Calculated properties

Ca$_2$Pd$_4$InSb$_3$ in P-4m2, no. 115, point defect In$_\text{Pd}^{0}$ (site 3 of 3), 30-atom host supercell, chemical potentials taken from the elemental phases / PBEsol / ΔE$_f$ 1.44 eV
Sr$_2$Pd$_3$AgBi$_4$ in P-4m2, no. 115, point defect V$_\text{Sr}^{0}$, 30-atom host supercell, chemical potentials taken from the elemental phases / vdW-DF2 (remark: doubtful: it includes the strain energy of another functional's geometry) / ΔE$_f$ 2.70 eV
Pt$_9$Zn$_2$In in P4/mmm, no. 123, point defect V$_\text{Pt}^{0}$ (site 1 of 4), 24-atom host supercell, chemical potentials taken from the elemental phases / r²SCAN / ΔE$_f$ 1.11 eV
Hf$_2$ZrTiTe$_8$, point defect V$_\text{Te}^{0}$ (next to 2 Hf and 1 Ti) in a sheet, 36-atom host supercell, chemical potentials taken from the elemental phases / r²SCAN+SOC (remark: doubtful: it includes the strain energy of another functional's geometry) / ΔE$_f$ 2.29 eV
MgScPt in Pnma, no. 62, point defect V$_\text{Pt}^{0}$, 24-atom host supercell, chemical potentials taken from the elemental phases / r²SCAN-L (remark: doubtful: it includes the strain energy of another functional's geometry) / ΔE$_f$ 3.14 eV
GaAl$_3$P$_2$As$_2$ in P-4m2, no. 115, point defect V$_\text{Al}^{0}$ (next to 2 As and 2 P), 32-atom host supercell, chemical potentials taken from the elemental phases / HSE06 (remark: doubtful: it includes the strain energy of another functional's geometry) / ΔE$_f$ 5.40 eV
Hf$_4$NbC$_2$N$_3$ in C2/m, no. 12, point defect V$_\text{N}^{0}$ (next to 6 Hf), 30-atom host supercell, chemical potentials taken from the elemental phases / PBEsol (remark: doubtful: two programs disagree under PBEsol) / ΔE$_f$ 3.43 eV
Nb$_2$VCN$_2$ in P3m1, no. 156, point defect N$_\text{i}^{0}$, 48-atom host supercell, chemical potentials taken from the elemental phases / HSE06 (remark: doubtful: it includes the strain energy of another functional's geometry) / ΔE$_f$ 3.17 eV
Ta$_{13}$Nb$_3$ in Amm2, no. 38, point defect V$_\text{Nb}^{0}$ (next to 2 Nb and 6 Ta), Ta-rich environment, 32 atoms per supercell / PBEsol / ΔE$_f$ 3.04 eV
TiNb5Mo6 in Immm, neutral Mo vacancy (next to 6 Nb and 2 Ti), 24-atom cell, from the pure elements / r²SCAN / ΔE$_f$ 2.90 eV
HgZn$_5$Se$_6$ in P1, no. 1, point defect V$_\text{Zn}^{0}$ (site 1 of 5), 24-atom host supercell, chemical potentials taken from the elemental phases / vdW-DF2 (remark: doubtful: it includes the strain energy of another functional's geometry) / ΔE$_f$ 2.30 eV
InGa$_5$Al$_2$N$_8$ in C222, no. 21, point defect In$_\text{i}^{0}$, 32-atom host supercell, chemical potentials taken from the elemental phases / r²SCAN / ΔE$_f$ 9.81 eV
SiSn in Pmm2, no. 25, point defect V$_\text{Si}^{0}$ (site 3 of 6), Si-rich environment, 24 atoms per supercell / r²SCAN+rVV10 (remark: doubtful: a label or description may not fit the structure that was computed) / ΔE$_f$ 0.77 eV
La$_2$Au$_3$Cu in Pmm2, no. 25, point defect V$_\text{Cu}^{0}$, 24-atom host supercell, chemical potentials taken from the elemental phases / optB88-vdW (remark: doubtful: it includes the strain energy of another functional's geometry) / ΔE$_f$ 0.63 eV
lithium manganese(III) oxide in Fddd, no. 70, point defect Li$_\text{Mn}^{0}$, 32-atom host supercell, chemical potentials taken from the elemental phases / HSE06 (remark: doubtful: it includes the strain energy of another functional's geometry) / ΔE$_f$ 1.95 eV
TlAsTe2 in R3m, neutral As-on-Te antisite (site 2 of 2), 28-atom cell, from the pure elements / HSE06 (remark: doubtful: it includes the strain energy of another functional's geometry) / ΔE$_f$ 0.87 eV